Computed values

HfZrTi2O8 (P2_1), 2/2 superlattice by MACE-MPA-0 (machine-learned potential) => average volume per atom 12 Å³ per atom
Pb5SnSe6 (C2/m) by DFT (PBEsol) => average volume per atom 28 Å³ per atom